Simulation summary

compound & space group & case & functional & result \\
\hline
tetragonal ErRh2Si2(103) surface & I4/mmm & outermost layer Rh, subsurface Si & r2SCAN & vertical relaxation of surface rhodium (negative towards the centre of the slab) -0.21 angstrom \\
monoclinic HgIn4Te2Se(001) surface & P2/m & outermost layer half a layer of HgTe, subsurface 2 In & r2SCAN+rVV10 & vertical relaxation of surface mercury (negative towards the centre of the slab) -0.10 angstrom; vertical relaxation of surface tellurium (negative towards the centre of the slab) 0.04 angstrom \\
monoclinic CrSnO4(001) surface & P2_1/c & outermost layer O, subsurface O and CrSn & r2SCAN & vertical relaxation of surface oxygen (negative towards the centre of the slab) -0.08 angstrom \\
PtB & R-3m & (10-11) surface, ending in Pt over B & r2SCAN & vertical relaxation of surface platinum (negative towards the centre of the slab) -0.26 angstrom \\
orthorhombic PtSnS(010) surface & Pca2_1 & outermost layer S, subsurface Pt & r2SCAN & vertical relaxation of surface sulfur (negative towards the centre of the slab) -0.06 angstrom \\
tetragonal Sr8Bi4OF2(101) surface & I4/mmm & outermost layer half a layer of SrO, subsurface Sr & r2SCAN+rVV10 & vertical relaxation of surface strontium (negative towards the centre of the slab) 0.08 angstrom; vertical relaxation of surface oxygen (negative towards the centre of the slab) -0.10 angstrom \\
monoclinic La4Ni2Zn3(10-1) surface & P2/m & outermost layer Ni, subsurface La & r2SCAN & vertical relaxation of surface nickel (negative towards the centre of the slab) -2.05 angstrom \\
hexagonal BaFe4O7(10-11) surface & P6_3/m & outermost layer half a layer of O, subsurface Ba (out of BaO2), 2 O (out of BaO2), Fe, Fe, O, half a layer of O and Fe & r2SCAN+U & vertical relaxation of surface oxygen (negative towards the centre of the slab) 0.08 angstrom \\
monoclinic Ni2PtS6(20-1) surface & C2/m & outermost layer 3 S, subsurface Ni2Pt & r2SCAN+rVV10 & vertical relaxation of surface sulfur (negative towards the centre of the slab) 0.02 angstrom \\
tetragonal MgHgCd2S4(101) surface & I-42m & outermost layer half a layer of Hg, subsurface S & r2SCAN+rVV10 & vertical relaxation of surface mercury (negative towards the centre of the slab) -1.11 angstrom \\
orthorhombic LaIr2B2(111) surface & Fddd & outermost layer La, subsurface B & r2SCAN & vertical relaxation of surface lanthanum (negative towards the centre of the slab) -0.04 angstrom \\
monoclinic Ca3Ru2O7(001) surface & P2/c & outermost layer O (out of CaO), subsurface Ca (out of CaO), O, RuO, CaO, RuO, O, CaO, CaO and O & r2SCAN & vertical relaxation of surface oxygen (negative towards the centre of the slab) -0.04 angstrom \\
TbPd2Si2 & I4/mmm & (103) surface, ending in Pd over Si & r2SCAN & vertical relaxation of surface palladium (negative towards the centre of the slab) -0.27 angstrom \\
orthorhombic BiCuPdS3(100) surface & P2_12_12_1 & outermost layer Bi, subsurface Cu, half a layer of S, Bi, 2 Pd, Cu and 6 S & r2SCAN & vertical relaxation of surface bismuth (negative towards the centre of the slab) -0.17 angstrom \\
orthorhombic CaNiGa2(001) surface & Cmcm & outermost layer Ga, subsurface CaNi & r2SCAN & vertical relaxation of surface gallium (negative towards the centre of the slab) -0.15 angstrom \\
monoclinic Sb2S3(21-1) surface & P2_1/m & outermost layer Sb2S3, subsurface Sb2S3 & r2SCAN+rVV10 & vertical relaxation of surface antimony (negative towards the centre of the slab) -0.07 angstrom \\